{"compound": "ZnCd3Te4", "space_group": "Pm-3m", "method": "r²SCAN", "volumetric mass density [g/cm³]": 6.979, "avg. NN distance rNN [Å]": 3.006, "lattice constant a [Å]": 6.011, "average distance between Cd and its 6 nearest neighbours [Å]": 3.006, "average distance between Zn and its 6 nearest neighbours [Å]": 3.006}